DFT results

| compound | symmetry | system | theory | remark | calculated band gap [eV] | measured |
|---|---|---|---|---|---|---|
| tetragonal LaCaSe$_2$ | P4/mmm | +1.5% biaxial strain parallel to (001), zero out-of-plane strain | v2-sregTM | - | 0.00 | - |
| monoclinic AlTe | C2/m | keeping the GaTe lattice | LDA | - | 1.04 | - |
| trigonal Bi$_3$ScSb$_2$Te$_9$ | P3m1 | ε_[11-20] = +1%, uniaxial | LDA | - | 0.33 | - |
| trigonal ordered SnReSe$_{2.5}$Te$_{1.5}$ | P3m1 | pressure: 4 GPa | r²SCAN | - | 0.00 | - |
| Ca2LaInSi | I4mm | -1% biaxial strain in the (001) plane | HSE | - | 0.00 | - |
| cubic ReMnPb$_2$O$_6$ | Fm-3m | - | GGA-PBEsol | doubtful | 0.00 | - |
| trigonal Mn$_3$Si$_2$Te$_6$ | P-31c | pressure: 1.5 GPa | HSE | not the ground state | 0.00 | - |
| rhombohedral Ga | R-3m | biaxially strained by -0.75% in the (0001) plane | HSE | - | 0.00 | unstrained Ga (phase not stated): band gap = 0 eV (a metal, no gap) |
| Ta3TiC2Si2 | P3m1 | - | rMS-RPBEl | - | 0.00 | - |
| In3TiSn2O6 | C2/m | C2/m order with 67% unlike pairs | r²SCAN | - | 0.00 | - |
| BiPTe2S4 | P1 | - | LDA | - | 1.04 | - |
| MgZr2Mo | P4/mmm | +0.75% uniaxial strain along [001] | LDA | - | 0.00 | - |
| In5P4Sb | R3m | - | r2SCAN+D3(BJ) | - | 0.00 | - |
| triclinic C$_8$H$_{26}$Al$_2$N$_4$ | P-1 | pressure: 3 GPa | SCAN+rVV10 | - | 4.17 | - |
| 2H-CuYO$_2$ | - | - | RS-DDH | - | 4.39 | CuYO2 (phase not stated): optical gap = 3.5 eV |
| Zr2N2Te | P-3m1 | +0.75% uniaxial strain along [11-20] | r²SCAN | - | 0.00 | - |
| Ba2MnWO6 | Fm-3m | pressure: 10 GPa | SCAN | - | 0.37 | - |
| LiScRhSb | F-43m | - | HISS | - | 1.21 | - |
| trigonal AlLaO$_3$ | P3m1 | - | GGA-PBEsol | - | 2.34 | AlLaO3 (perovskite): band gap = 5.6 eV (d-state bandgap) |
| monoclinic Al$_2$Ga$_2$AgCu$_3$Te$_8$ | C2 | biaxially strained by +0.8% in the (001) plane | HSE | - | 0.91 | - |
| orthorhombic ordered HgSe$_{0.8}$Te$_{0.2}$ | Immm | keeping the Sn$_5$Se$_4$Te lattice | HSE | - | 0.00 | - |
| tetragonal CuTe | P4/nmm | - | LDA | - | 0.00 | - |
| orthorhombic Au$_3$Cu$_2$Sb | Cmmm | - | HSE12s | - | 0.00 | - |
| tetragonal GaSc$_2$YC | P4/mmm | - | LDA | - | 0.00 | - |